{"formula": "Ni2InSn", "sg": "#99", "case": "at a pressure of 4 GPa", "xc": "GGA-PBEsol", "mean atomic volume [A^3/atom]": 16}
{"formula": "MgZnSn2O6", "sg": "#146", "case": "+1.2% biaxial strain parallel to (0001)", "xc": "rigid-ion Morse (force field)", "mean atomic volume [A^3/atom]": 12}
{"formula": "KCNTe", "sg": "Pbcm", "xc": "vdW-DF", "mean atomic volume [A^3/atom]": 28}
{"formula": "PbGeSiO6", "sg": "#3", "xc": "r²SCAN", "mean atomic volume [A^3/atom]": 18}
{"formula": "FeMn2Ti2O8", "sg": "#64", "xc": "PBE+U", "mean atomic volume [A^3/atom]": 12}
{"formula": "PbCdS2O6", "sg": "Pm", "xc": "PET-OMAD-S (machine-learned potential)", "mean atomic volume [A^3/atom]": 13}
{"formula": "Cr2OTeI2", "sg": "#25", "xc": "rev-vdW-DF2", "mean atomic volume [A^3/atom]": 25}
{"formula": "YInGa2Al2P6", "sg": "#8", "case": "-2.4% biaxial strain parallel to (010)", "xc": "MACE-MPA-0 (machine-learned potential)", "mean atomic volume [A^3/atom]": 23}